Calculated properties

r²SCAN+rVV10 run on a free-standing (110) film of 8 cation layers cut from monoclinic (P21/c) Hf0.5Zr0.5O2, Hf and Zr in alternate planes, with 1 HCl taken up on each face per 38 Å² cell (remark: not checked against measurements; sensitive to the arrangement of H) finished: average cation Bader charge in cation layer 7 (counted from the surface with the higher vacuum level) = 2.67 e, average cation Bader charge in cation layer 8 (counted from the surface with the higher vacuum level) = 2.61 e